Calculated properties

[HSE06 ΔSCF on r2SCAN geometries] beta-Ga2O3 (C2/m), Pt on Ga's site, charge -1, on the Ga site with 6 O at 1.94 to 2.07 Å, atom: Pt with 5 O at 2.02 to 2.61 Å, part of the defect (remark: such values missed their lab check, which had only other elements): Pt 4f binding energy minus that of platinum substituting for gallium in charge state +1 = -4.44 eV